Computed values

1. amorphous InGaZnO4 of low density (5.24 g/cm³), O atom (bonded to 2 In and 2 Zn; 3.12 Å from the defect) at interstitial H (charge -1; as a hydroxyl; nearest metals Zn at 2.5 Å, Ga at 2.7 Å, In at 2.9 Å, Ga at 3.3 Å and Ga at 3.6 Å): HSE06 on r2SCAN geometries (remark: such values missed their lab check; a learned potential made the glass; metals trap two of the electrons, and in HSE06 such forms are almost never as stable as charge +1; includes a lasting rearrangement of the glass) nuclear quadrupole coupling constant C_Q of ¹⁷O 2.24 MHz